First-principles data

crystal  space group  system  method  remark  work function [eV]
CdSnAsSb  R3m  (11-20) surface, 6.7 Å film  MS-PBEl  doubtful  4.82
Zr$_{4}$Ta$_{2}$C$_{5}$(110) surface  C2/m  9.3 Å thick  r2SCAN  -  2.70
ThCr2Si2-type BaRu2As2  I4/mmm  (101) surface, 7.8 Å film  r2SCAN  -  4.15
Ti5GaSb2  I4/mcm  (101) surface, 9.2 Å film  HSE06  -  3.79